Computed values

Within r2SCAN meta-GGA, a Sn atom occupying an Al lattice site (site 1 of 2) in Al3GaIn2Sb6 (Pmm2) (1 in 6) is found to have an a of 4.477 angstrom, a cell parameter along the b axis of 13.54 angstrom, a cell length c of 6.333 angstrom, an average nearest-neighbor distance at the 4-coordinate dopant site of 2.893 angstrom and a relative change in volume per atom of 2.767 %. Within r2SCAN meta-GGA, a Ca atom occupying a Ta lattice site in beta-TaNO (1 in 8) is found to have an a of 5.215 angstrom, a cell parameter along the b axis of 4.891 angstrom, a cell length c of 5.323 angstrom, an average nearest-neighbor distance at the 7-coordinate dopant site of 2.339 angstrom and a relative change in volume per atom of 4.004 %. Ti3VO6 (Pm) was studied in DFT (PBEsol), where its density of states N(E) averaged over approximately E_F ± 0.4 eV equals 0.448 states/eV per atom, its spin polarization P close to the Fermi level equals -0.78 % and its largest on-site spin moment equals 0.177 μB. Within DFT (PBEsol), the (110) surface of CoPd3 (P4/mmm) (3.8 Å film) is found to have an electron work function of 5.12 eV. Within MACE-MPA-0 (machine-learned potential), the (010) surface plane of Cu5CoTi6 (Cmm2) (12.9 Å film) is found to have a surface energy of 1.60 J/m². Within DFT (PBEsol), Al3PdMg3Ge2 (P-62m) is found to have an E_form of -0.38 eV/atom. A (001)-cut slab of AlW (about 12 Å thick ({100} on the underlying cubic axes), with Pt for the outermost Al) was studied in DFT (PBEsol), where its mean nearest-neighbour (NN) spacing equals 2.691 angstrom, its vertical distance between the top and bottom atoms equals 10.06 angstrom and its nearest-neighbor distance between a substituted site and the rest of the film equals 2.706 angstrom. Within r2SCAN+rVV10, PbNiTh (F-43m) (remark: doubtful) is found to have a hole conductivity effective mass (directional harmonic mean) of 0.327 m0. The (100) surface plane of CuCeOTe (P4/nmm) (4.0 Å film) was studied in SevenNet-l3i5 (machine-learned potential), where its surface energy equals 0.43 J/m². A neutral Mg antisite on the P site (6-fold site) in Mn6MgP4 (P-6m2) (33-atom cell) was studied in PBEsol+DMFT, where its largest lasting magnetic moment of any d shell in the paramagnetic regime equals 2.366 μB and its maximum instantaneous local moment of a d shell equals 2.852 μB. Ni2MnSr3O9 (P-3m1) was studied in DFT (PBEsol), where its net magnetic moment μ equals 0.11 μ_B/atom. Within r2SCAN meta-GGA, MnSn2Te4 (C2/m) (remark: doubtful: it includes the strain energy of another functional's geometry) is found to have an E_form of -0.25 eV/atom.